When the lithium–hydrogen complex (Li_{Ga}–H_{i}) in hexagonal gallium nitride (charge 0, spin 1/2, about Cs symmetry, nucleus: Ga with 4 N at 1.94 to 1.95 Å, 4.76 Å from the atom with the most spin, mean of 2 alike) is calculated with r²SCAN on HSE06 geometries, the ⁶⁹Ga quadrupole coupling constant is -3.12 MHz and the local spin population from Voronoi analysis is 0.002 electrons.